Task: estimate the HSE06 result for the (110) surface plane of Al₂GeS in #122 (film thickness 5.9 Å).
Answer: work function φ 4.95 eV

Q: What does HSE12s give for the (100) surface plane of Ca₂Pt₂Ge in #43 (film thickness 9.7 Å)?
A: The work function φ is 3.49 eV.

Task: estimate the r²SCAN result for the (110) surface plane of Mg₂Y₃Ag in #123 (film thickness 10.4 Å).
Answer: work function φ 3.61 eV

Task: estimate the PBEsol result for Cl substituting for Se (site 1 of 2) in a sheet of Pt3S2Se4 (1 in 12) (remark: doubtful).
Answer: work function φ 4.89 eV

Task: estimate the MS-B86bl result for the (110) surface plane of RhCoAl₂ in #225 (film thickness 16.4 Å).
Answer: work function φ 4.85 eV

Q: What does MS1 give for the (110) surface plane of Hf₄IrAu in #123 (film thickness 6.8 Å)?
A: The work function φ is 3.83 eV.

Q: What does HSE06 give for a (100) film of PtZn₃ (thickness ≈ 8 Å, Pd substituted for the outermost Pt) (remark: doubtful)?
A: The work function φ is 4.42 eV.

Q: What does PBEsol give for the (100) surface plane of Ti₃TaW₄ in #35 (film thickness 4.7 Å)?
A: The work function φ is 3.76 eV.